Simulation summary

Compound  Symmetry  Functional  Result
KBaSeBr  P4/mmm  r2SCAN+rVV10  mean atomic volume 35.5 Å³ per atom
C$_9$H$_3$F$_5$O$_2$  P$\bar{1}$  r2SCAN+rVV10  electron occupation of the 2p subshell per fluorine atom 5.2; occupied F 2p band centre relative to the VBM -6.22 eV
RbLaMgBr$_6$  P$\bar{3}$1c  r2SCAN+rVV10 shifted to the HSE06 gap  refractive index extrapolated to infinite wavelength 1.73; high-frequency relative permittivity 2.98; refractive index at a wavelength of 589 nm 1.76; long-wavelength refractive-index anisotropy 0.030; birefringence at 589 nm 0.033; ν$_d$ 34
K3Cu3Nb2S8  C2/c  r2SCAN+rVV10  NN Nb–S separation 2.27 Å; NN Cu–S separation 2.31 Å; NN K–S separation 3.16 Å
Ba2CaS2I2  I4/mmm  r2SCAN+rVV10 shifted to the HSE06 gap  RI at 589 nm (polarization ⊥ c) 2.14; refractive index along the c axis at 589 nm 2.15
HfZrAl2  P4/mmm  DFT-r2SCAN  NN Hf–Al separation 2.96 Å; NN Zr–Al separation 3.00 Å
CrMnAl$_2$  P4mm  DFT-r2SCAN  formation energy from the elements -0.12 eV atom⁻¹
Y9InSi3S21  R3  DFT-r2SCAN  distance to the convex hull 1 meV/atom; cohesive energy E$_c$ 5.25 eV atom⁻¹; density 3.84 g/cm3
CaBi$_3$S$_6$  P2$_1$/m  r2SCAN+rVV10  NN Bi–S separation 2.64 Å; NN Ca–S separation 2.91 Å
LaSc2Au3  P4/mmm  DFT-r2SCAN  ε″ (interband, 0.5 eV) 49; ε″ (interband, 0.75 eV) 41; ε″ (interband, 1 eV) 41; ε″ (interband, 1.25 eV) 21; ε″ (interband, 1.5 eV) 14; ε″ (interband, 2 eV) 9.4
rhodonite (CaMn$_4$Si$_5$O$_{15}$)  -  r2SCAN+U shifted to the HSE06 gap  direct absorption onset at α = 1 μm⁻¹ 5.42 eV; computed absorption onset relative to the band gap 1.07 eV; direct absorption onset at α = 10 μm⁻¹ 6.96 eV; direct contribution to the absorption coefficient at 589 nm 0.00 per μm; theoretical maximum power conversion efficiency of a 0.5 μm thick solar cell from direct absorption 0.0 %
Ca$_2$RuCu$_3$Ga$_4$  P$\bar{4}$m2  DFT-r2SCAN  color coordinate L* 85; a* coordinate in CIELAB color space 1; CIELAB b* (+ yellow, − blue) 5; CIELAB chroma 6